Calculated properties

Formula & System & Theory & O-H(surf)···N hydrogen bond length (shortest, H···N) [Å] & Largest change in C–N bond distance upon adsorption [Å] & Largest change in N-N bond length on adsorption [Å] \\
\hline
1,3-diisopropyltriazene adsorbed on α-cristobalite SiO2(101) with 4.9 single silanols per nm² & coverage 0.61 per nm², intact & r2SCAN+rVV10 & 1.67 & 0.015 & 0.010 \\